DFT results

1. Al-Y-Sc compound AlY2Sc (P4/mmm, No. 123): LDA (remark: doubtful: it includes the strain energy of another functional's geometry) E_form -0.2 eV atom⁻¹
2. gold indium sulfide (AuInS4) (C2/m, No. 12): LDA theoretical energy band gap 0.0 eV
3. zinc lutetium oxide (ZnLu2O4) (Fd-3m, No. 227): PET-OMat-S+D3(BJ) (machine-learned potential) directionally averaged lattice thermal conductivity κ_L at 300 K 8.590 W/mK, average lattice thermal conductivity of the isotopically pure crystal at 300 K 8.634 W/mK
4. CdAlGaSe3Te (P1), +1.5% biaxial strain in the (100) plane: GGA-PBEsol low-frequency dielectric constant 11